With optB86b-vdW, we obtain for geikielite (MgTiO3) (No. 148) a net magnetization of 0.00 μB per atom. With r2SCAN meta-GGA, we obtain for TaV2W2Si10 (C2) a shear modulus of elasticity of 166 GPa and a modulus of elasticity of 394 GPa. Calculations on Hf6Fe16Si7 (No. 225) with r2SCAN meta-GGA yield a B0 of 160 GPa. With r2SCAN meta-GGA, we obtain for spinel CdRh2O4 a high-frequency dielectric constant ε∞ (r2SCAN) of 7.50. Calculations on Ba2SiSe4 (No. 11) (start: r²SCAN) with G₀W₀@r2SCAN yield a min. Eg^dir (G0W0, r2SCAN start) of 4.01 eV and a G₀W₀/r²SCAN gap difference Eg(direct) − Eg(fundamental) of 0.00 eV. With r2SCAN+rVV10, we obtain for Rb2Pb2Se3 (No. 199) a hydrogenic donor binding energy of 81.7 meV, a hydrogenic donor radius of 9.3 Å and a total (electronic + ionic) dielectric constant ε0 for screening of a point charge of 9.7. Calculations on Hf2Ni2Sn (No. 136) with r2SCAN meta-GGA (remark: with spin-orbit coupling) yield a formation energy with respect to competing phases of 31 meV/atom. Calculations on Hf2Ti3N4 (No. 164) with r2SCAN+rVV10 yield an enthalpy of formation of -1.81 eV atom⁻¹. Calculations on the (001) surface of LiCuSe2 (No. 14) with HSE06, as a correction to r2SCAN+rVV10 yield a HSE06 ionisation potential (IP) of 4.89 eV and an E_vac − E_CBM (HSE06, most stable face) of 3.55 eV. Calculations on PbTeSe3 (No. 62) with r2SCAN+rVV10 yield an average volume per atom of 29.9 Å³/atom. Calculations on Ni4Nb2O9 (Pbcn) with r2SCAN+U yield a crystal density of 5.90 g/cc and a formation energy with respect to competing phases of 12 meV/atom. With r2SCAN meta-GGA, we obtain for PdAu (No. 166) an enthalpy of formation of -0.07 eV atom⁻¹.